Q: What does r2SCAN give for Y4Sc2In2SN7 in Cm (close pair)?
A: The shortest S–S distance is 3.242 Å.

Task: estimate the PBEsol result for monoclinic Ag8Br2SI5 in Cm, monoclinic (closely spaced dopants).
Answer: shortest S–S distance 4.353 Å

Q: What does PBEsol give for monoclinic ordered PtPdTe3.5S0.5 in Cm, monoclinic (closely spaced dopants)?
A: The shortest S–S distance is 3.186 Å.